[r2SCAN meta-GGA] B1 ZnO: net moment = 0.00 μB per atom [measured: ZnO (P63mc): saturation moment per atom = 0.0045 μB (298 K, defect-induced, 480 nm sputtered oxygen-tuned film; thicker films diamagnetic, SQUID magnetometry)]
[r2SCAN meta-GGA] CaHgO2 (R-3m): mean electron mass = 0.66 electron masses
[HSE06 hybrid DFT] Ba16Re6O37 (C2/m): calculated band gap = 2.58 eV
[r2SCAN meta-GGA] Mg2Ni3Be (R-3m): net moment = 0.00 μB per atom
[r2SCAN meta-GGA] HfAu2 (I4/mmm): energy of formation = -0.60 eV per atom
[a calculation of effective masses (r2SCAN on HSE06's structure, without spin-orbit coupling)] monoclinic Cu2GeS3 (Cc): mean hole mass = 0.79 mₑ, density-of-states mass of the electrons = 0.16 mₑ, electron mass in the lightest direction = 0.14 mₑ, electron mass in the heaviest direction = 0.21 mₑ, electrons' distance to the next band at their edge = 0.78 eV, density-of-states mass of the holes = 1.72 mₑ
[r2SCAN+rVV10] BeIn2I4 (P21): energy of formation = -0.56 eV per atom
[r2SCAN+rVV10] Li2BeSe2 (P2/m): energy of formation = -1.17 eV per atom
[r2SCAN meta-GGA] LiZn3 (P63/mmc): density = 6.12 g/cm³, cohesive energy = 1.66 eV/atom, states at Fermi level = 0.223 per eV per atom
[GGA-PBEsol] ScCo2Si2 (I4/mmm): resistivity at 300 K = 16.4 μΩ cm
[r2SCAN+rVV10] Sn5SiO4(PO4)2 (P21): change of the mean refractive index with pressure = 32.36 10⁻³ per GPa, largest stress-optic coefficient = 8.06 per TPa, largest acousto-optic figure of merit for longitudinal sound = 29.67 10⁻¹⁵ s³/kg, largest Brillouin figure n⁷p²/ρv = 533 10⁻⁹ m² s/kg
[an optimally tuned hybrid (PBE-based)] LiCdPS4 (I-4): tuned share of exact exchange at short range = 32.8 %, spread of the Wannier function that it's tuned on = 2.00 Å²